Calculated properties

formula & space group & functional & remark & highest optical phonon frequency at Γ [cm⁻¹] \\
\hline
Sn3Ge5C2 & Imm2 & PBEsol & without LO-TO splitting & 480 \\